## (111) face of bare aluminum, ordered monolayer of the alcohol C8H18O (R-OH → RO* + ½ H2, R = octyl), Γ = 4.84 molecules nm⁻², 1/cell
rev-vdW-DF2 results
remark: not checked against measurements; a thicker slab binds a little more weakly
average reaction energy per adsorbate (uncoated surface and gas as reference, negative = favourable): -1.64 eV
reaction energy per unit area relative to the uncoated surface and gas-phase molecules (negative = favorable): -7.9 eV/nm²

## clean (001) surface of monoclinic ZrO2, ordered monolayer of the alcohol C10H5F17O (R-OH → RO* + H*, R = 1H,1H,2H,2H-perfluorodecyl, H* on a surface anion), Γ = 3.73 molecules nm⁻², 1/cell
r2SCAN+rVV10 on rev-vdW-DF2 geometries results
remark: not checked against measurements; the surface may rebuild to a lower form
average reaction energy per adsorbate (uncoated surface and gas as reference, negative = favourable): -2.93 eV

## pristine (10-10) face of AlN, ordered monolayer of the thiol C12H10S (R-SH → RS* + H*, R = biphenyl-4-yl, H* on a surface anion), Γ = 3.24 molecules nm⁻², 1/cell
optB88-vdW on rev-vdW-DF2 geometries results
remark: not checked against measurements
average reaction energy per adsorbate (uncoated surface and gas as reference, negative = favourable): -4.05 eV

## Al2O3(0001) (α phase, clean surface), ordered monolayer of the carboxylic acid C7H5F9O2 (R-COOH → RCOO* + H*, R = 1H,1H,2H,2H-perfluorohexyl, H* on a surface anion), Γ = 3.41 molecules nm⁻², 2/cell
BEEF-vdW on rev-vdW-DF2 geometries results
remark: not checked against measurements
average reaction energy per adsorbate (uncoated surface and gas as reference, negative = favourable): -2.67 eV

## unpassivated (10-10) face of wurtzite ZnO, ordered monolayer of the phosphonic acid C6H2F5O3P (R-PO(OH)2 → RPO3H* + H*, R = pentafluorophenyl, H* on a surface anion), Γ = 2.98 molecules nm⁻², 1/cell
optB88-vdW on rev-vdW-DF2 geometries results
remark: not checked against measurements
average reaction energy per adsorbate (uncoated surface and gas as reference, negative = favourable): -3.86 eV

## (110) face of bare copper, ordered monolayer of the phosphonic acid C12H27O3P (R-PO(OH)2 → RPO3H* + ½ H2, R = dodecyl), Γ = 3.72 molecules nm⁻², 1/cell
r2SCAN+rVV10 on rev-vdW-DF2 geometries results
remark: not checked against measurements; a thicker slab binds a little more weakly
average reaction energy per adsorbate (uncoated surface and gas as reference, negative = favourable): -3.24 eV

## (111) face of bare silver, ordered monolayer of the carboxylic acid C7H5F9O2 (R-COOH → RCOO* + ½ H2, R = 1H,1H,2H,2H-perfluorohexyl), Γ = 2.78 molecules nm⁻², 1/cell
r2SCAN+rVV10 on rev-vdW-DF2 geometries results
remark: not checked against measurements
average reaction energy per adsorbate (uncoated surface and gas as reference, negative = favourable): -0.91 eV
work function of the bare surface: 4.53 eV

## uncoated hexagonal La2O3 (0001), ordered monolayer of the sulfonic acid C8H18O3S (R-SO3H → RSO3* + H*, R = octyl, H* on a surface anion), Γ = 4.99 molecules nm⁻², 2/cell
r2SCAN+rVV10 on rev-vdW-DF2 geometries results
remark: not checked against measurements; includes a rearrangement of the surface
average reaction energy per adsorbate (uncoated surface and gas as reference, negative = favourable): -2.81 eV

## bare CoSi2(111), ending in a Si-Co-Si trilayer, ordered monolayer of the amine C12H27N (R-NH2 → RNH2*, R = dodecyl), 3.28 molecules per nm², 2 per cell
r2SCAN+rVV10 on rev-vdW-DF2 geometries results
remark: not checked against measurements
average reaction energy per adsorbate (uncoated surface and gas as reference, negative = favourable): -1.90 eV
work function of the bare surface: 5.34 eV

## adsorbate-free rutile-type TiO2(110), ordered monolayer of C6H6O (R-OH → RO* + H*, R = phenyl, H* on a surface anion), Γ = 3.49 molecules nm⁻², 2/cell
r2SCAN+rVV10 on rev-vdW-DF2 geometries results
remark: not checked against measurements; sensitive to the slab's thickness
average reaction energy per adsorbate (uncoated surface and gas as reference, negative = favourable): -1.57 eV

## pristine (110) face of RuAl, ordered monolayer of the carboxylic acid C13H23F3O2 (R-COOH → RCOO* + ½ H2, R = 12,12,12-trifluorododecyl), Γ = 3.99 molecules nm⁻², 1/cell
BEEF-vdW on rev-vdW-DF2 geometries results
remark: not checked against measurements; r2SCAN+rVV10's magnetism here may be an artefact
average reaction energy per adsorbate (uncoated surface and gas as reference, negative = favourable): -1.97 eV
work function of the bare surface: 4.91 eV

## H-passivated Si(111) surface with one H per top-layer Si, ordered monolayer of the alkene C13H27N (Si-H* + R-CH=CH2 → Si-CH2CH2R*, R = 11-aminoundecyl), Γ = 5.21 molecules nm⁻², 2/cell
BEEF-vdW on rev-vdW-DF2 geometries results
remark: not checked against measurements
average reaction energy per adsorbate (uncoated surface and gas as reference, negative = favourable): -0.74 eV

## bare tetragonal SrTiO3(001), TiO2-ended, ordered monolayer of the thiol C10H5F17S (R-SH → RS* + H*, R = 1H,1H,2H,2H-perfluorodecyl, H* on a surface anion), Γ = 3.3 molecules nm⁻², 1/cell
optB88-vdW on rev-vdW-DF2 geometries results
remark: not checked against measurements
average reaction energy per adsorbate (uncoated surface and gas as reference, negative = favourable): -2.25 eV

## pristine (100) face of TiN, ordered monolayer of the carboxylic acid C7HF5O2 (R-COOH → RCOO* + ½ H2, R = pentafluorophenyl), Γ = 3.2 molecules nm⁻², 2/cell
r2SCAN+rVV10 on rev-vdW-DF2 geometries results
remark: not checked against measurements
average reaction energy per adsorbate (uncoated surface and gas as reference, negative = favourable): -3.03 eV
work function of the bare surface: 2.79 eV

## pristine (110) face of NiAl, ordered monolayer of the thiol C12H26S (R-SH → RS* + ½ H2, R = dodecyl), Γ = 4.33 molecules nm⁻², 1/cell
optB88-vdW on rev-vdW-DF2 geometries results
remark: not checked against measurements
average reaction energy per adsorbate (uncoated surface and gas as reference, negative = favourable): -2.46 eV

## pristine (100) face of TiC, ordered monolayer of the amine C8H19N (R-NH2 → RNH2*, R = octyl), Γ = 3.57 molecules nm⁻², 1/cell
rev-vdW-DF2 results
remark: not checked against measurements
average reaction energy per adsorbate (uncoated surface and gas as reference, negative = favourable): -1.47 eV
reaction energy per unit area relative to the uncoated surface and gas-phase molecules (negative = favorable): -5.2 eV/nm²
work function of the bare surface: 4.68 eV

## (111) face of bare rhodium, ordered monolayer of the carboxylic acid C3H6O2 (R-COOH → RCOO* + ½ H2, R = ethyl), Γ = 4.6 molecules nm⁻², 2/cell
optB88-vdW on rev-vdW-DF2 geometries results
remark: not checked against measurements
average reaction energy per adsorbate (uncoated surface and gas as reference, negative = favourable): -1.20 eV

## (111) face of bare gold, ordered monolayer of the phosphonic acid C10H6F17O3P (R-PO(OH)2 → RPO3* + H2, R = 1H,1H,2H,2H-perfluorodecyl), Γ = 2.75 molecules nm⁻², 1/cell
rev-vdW-DF2 results
remark: not checked against measurements; without the herringbone reconstruction
average reaction energy per adsorbate (uncoated surface and gas as reference, negative = favourable): 0.51 eV
reaction energy per unit area relative to the uncoated surface and gas-phase molecules (negative = favorable): 1.4 eV/nm²
work function of the bare surface: 5.47 eV

## (0001) face of bare titanium, ordered monolayer of the carboxylic acid C11H5F17O2 (R-COOH → RCOO* + ½ H2, R = 1H,1H,2H,2H-perfluorodecyl), Γ = 2.69 molecules nm⁻², 1/cell
r2SCAN+rVV10 on rev-vdW-DF2 geometries results
remark: not checked against measurements; r2SCAN+rVV10's magnetism here may be an artefact; a carboxylate has bent over, and binds through its carbon too; without spin, though the layer may be magnetic
average reaction energy per adsorbate (uncoated surface and gas as reference, negative = favourable): -6.30 eV

## H-passivated Ge(111) surface with one H per top-layer Ge, ordered monolayer of the alkene C8H8 (Ge-H* + R-CH=CH2 → Ge-CH2CH2R*, R = phenyl), Γ = 3.61 molecules nm⁻², 2/cell
BEEF-vdW on rev-vdW-DF2 geometries results
remark: not checked against measurements
average reaction energy per adsorbate (uncoated surface and gas as reference, negative = favourable): -1.36 eV

## (111) face of bare nickel, ordered monolayer of the alcohol C10H5F17O (R-OH → RO* + ½ H2, R = 1H,1H,2H,2H-perfluorodecyl), Γ = 2.4 molecules nm⁻², 1/cell
BEEF-vdW on rev-vdW-DF2 geometries results
remark: not checked against measurements
average reaction energy per adsorbate (uncoated surface and gas as reference, negative = favourable): -1.05 eV
work function of the bare surface: 5.27 eV

## bare Pt(111), ordered monolayer of the alkyne C20H38 (R-C≡CH → RCC* + ½ H2, R = octadecyl), 4.28 molecules per nm², 2 per cell
rev-vdW-DF2 results
remark: not checked against measurements; includes a rearrangement of the surface
average reaction energy per adsorbate (uncoated surface and gas as reference, negative = favourable): -2.73 eV
reaction energy per unit area relative to the uncoated surface and gas-phase molecules (negative = favorable): -11.7 eV/nm²

## adsorbate-free rutile-type GeO2(110), ordered monolayer of the sulfonic acid C8H18O3S (R-SO3H → RSO3* + H*, R = octyl, H* on a surface anion), Γ = 4.2 molecules nm⁻², 3/cell
optB88-vdW on rev-vdW-DF2 geometries results
remark: not checked against measurements; sensitive to the slab's thickness; not every molecule is bonded to the surface
average reaction energy per adsorbate (uncoated surface and gas as reference, negative = favourable): -2.77 eV

## pristine (100) face of ZrN, ordered monolayer of the amine C8H19N (R-NH2 → RNH2*, R = octyl), Γ = 3.18 molecules nm⁻², 1/cell
r2SCAN+rVV10 on rev-vdW-DF2 geometries results
remark: not checked against measurements
average reaction energy per adsorbate (uncoated surface and gas as reference, negative = favourable): -1.69 eV
work function of the bare surface: 2.28 eV

## α-quartz SiO2(10-10) with 7.6 vicinal silanols per nm², ordered monolayer of the silanetriol C12H28O3Si (O-H* + R-Si(OH)3 → O-Si(OH)2R* + H2O, R = dodecyl), Γ = 3.82 molecules nm⁻², 1/cell
r2SCAN+rVV10 on rev-vdW-DF2 geometries results
remark: not checked against measurements; the silanes aren't cross-linked
average reaction energy per adsorbate (uncoated surface and gas as reference, negative = favourable): -1.61 eV

## clean (001) surface of monoclinic HfO2, ordered monolayer of the sulfonic acid C6H6O3S (R-SO3H → RSO3* + H*, R = phenyl, H* on a surface anion), Γ = 3.79 molecules nm⁻², 2/cell
BEEF-vdW on rev-vdW-DF2 geometries results
remark: not checked against measurements; the surface may rebuild to a lower form
average reaction energy per adsorbate (uncoated surface and gas as reference, negative = favourable): -2.12 eV

## bare Mo(110), ordered monolayer of the phosphonic acid C11H26NO3P (R-PO(OH)2 → RPO3H* + ½ H2, R = 11-aminoundecyl), 4.77 molecules per nm², 1 per cell
BEEF-vdW on rev-vdW-DF2 geometries results
remark: not checked against measurements
average reaction energy per adsorbate (uncoated surface and gas as reference, negative = favourable): -3.09 eV
work function of the bare surface: 4.79 eV

## (111) face of bare iridium, ordered monolayer of the carboxylic acid C13H23F3O2 (R-COOH → RCOO* + ½ H2, R = 12,12,12-trifluorododecyl), Γ = 3.93 molecules nm⁻², 1/cell
r2SCAN+rVV10 on rev-vdW-DF2 geometries results
remark: not checked against measurements; a thicker slab probably binds a little more strongly
average reaction energy per adsorbate (uncoated surface and gas as reference, negative = favourable): -1.94 eV

## clean θ-TaN(0001) slab terminated in Ta, ordered monolayer of the phosphonic acid C6H7O3P (R-PO(OH)2 → RPO3H* + ½ H2, R = phenyl), Γ = 3.84 molecules nm⁻², 2/cell
optB88-vdW on rev-vdW-DF2 geometries results
remark: not checked against measurements; the uncoated surface has a lower, rebuilt form; not every molecule is bonded to the surface; a ring has leant over, and binds through its carbons; a proton has passed between the heads, so the equation gives their average form
average reaction energy per adsorbate (uncoated surface and gas as reference, negative = favourable): -3.81 eV

## pristine tetragonal W2N (001), isostructural with β-Mo2N, ordered monolayer of the carboxylic acid C5H10O2 (R-COOH → RCOO* + ½ H2, R = butyl), Γ = 3.64 molecules nm⁻², 2/cell
BEEF-vdW on rev-vdW-DF2 geometries results
remark: not checked against measurements; the uncoated surface has a lower, rebuilt form
average reaction energy per adsorbate (uncoated surface and gas as reference, negative = favourable): -2.74 eV

## (0001) face of bare cobalt, ordered monolayer of the alcohol C10H5F17O (R-OH → RO* + ½ H2, R = 1H,1H,2H,2H-perfluorodecyl), Γ = 2.72 molecules nm⁻², 1/cell
r2SCAN+rVV10 on rev-vdW-DF2 geometries results
remark: not checked against measurements
average reaction energy per adsorbate (uncoated surface and gas as reference, negative = favourable): -1.60 eV
work function of the bare surface: 5.11 eV

## pristine (110) face of RuO2, ordered monolayer of the alcohol C8H18O (R-OH → RO* + H*, R = octyl, H* on a surface anion), Γ = 3.4 molecules nm⁻², 2/cell
r2SCAN+rVV10 on rev-vdW-DF2 geometries results
remark: not checked against measurements; r2SCAN+rVV10's magnetism here may be an artefact; without spin, though the layer may be magnetic
average reaction energy per adsorbate (uncoated surface and gas as reference, negative = favourable): -2.39 eV